First-principles data

r²SCAN predicts that SrMg3SiN4 (Cm) has an electron band mass of 0.33 m0.

M06-SX gives monoclinic GaAlBP3 (Cm, #8) a calculated smallest valence-to-conduction band gap at the same k-point of 1.962 eV.

PBEsol gives tetragonal Pt4Se (platinum selenide) (P-421c, #114) a ρ_calc of 18.04 g cm⁻³, a mean nearest-neighbor separation of 2.535 Å, a cell length a of 5.433 Å, a length of lattice vector c of 5.360 Å and a mean distance between the platinum site and the 12 closest atoms of 2.899 Å.

LDA predicts that MnS6F2 (C2/m) has a total magnetic moment per atom of 0.6 μ_B/atom.

SevenNet-l3i5 (machine-learned potential) predicts that cubic intermetallic WCo4Cu (F-43m, #216) has a longitudinal sound speed in the polycrystalline material of 6.365 km/s, a polycrystalline shear wave velocity of 3.310 km/s and a Debye temperature from elastic constants of 487.1 K.

HSE06 gives tetragonal Ga5PAs2Sb2 (I-4m2, #119) a calculated smallest valence-to-conduction band gap at the same k-point of 0.840 eV and a direction-averaged hole mass mh (harmonic mean) of 0.124 m0.

GW (G₀W₀@HSE06) predicts that Sn2Pb2SSe3 (P3m1) (at 3 GPa) has a calculated smallest valence-to-conduction band gap at the same k-point of 0.907 eV.

GFN1-xTB (tight binding) gives cubic intermetallic MoRu12 (Im-3, #204) (+1.5% biaxial strain parallel to (001)) a ΔE vs. the undeformed cell of 4.747 meV per atom and a mean in-plane stress σ∥ (positive = tensile) of 3.061 GPa.

r²SCAN gives cubic intermetallic Hf2PdZn (Fm-3m, #225) an incompressibility of 142 GPa.

SevenNet-l3i5 (machine-learned potential) gives rhombohedral MgY2HfO6 (magnesium yttrium hafnium oxide) (R3, #146) a volume per atom of 13 Å3/atom.

PBEsol predicts that rhombohedral Mn6Si3Ge (R3m, #160) has a volume per atom of 12 Å3/atom.

HSE06+D3(BJ) gives monoclinic IrTeBr (C2/m, #12) a calculated smallest valence-to-conduction band gap at the same k-point of 1.511 eV.

r2SCAN+rVV10 gives Pb2SeTe (Fd-3m) (remark: doubtful: it includes the strain energy of another functional's geometry) an energy per atom referenced to the P4/mmm atomic arrangement of -30.39 meV per atom.

HSE06 predicts that orthorhombic Ag3SiTe4 (Pmn21, #31) has a DOS within ~0.4 eV of EF of 0.416 states/eV per atom.

LDA gives trigonal KLiIrCl6 (potassium lithium iridium chloride) (P312, #149) a DOS within ~0.2 eV of EF of 0.860 states/eV per atom, a spin polarisation of the electronic states near the Fermi level of -45.01 % and a highest spin moment of any atom of 0.474 μ_B.

r²SCAN gives monoclinic Mg2MnWO6 (magnesium manganese tungsten oxide) (P21/c, #14) a highest spin moment of any atom of 4.365 μ_B.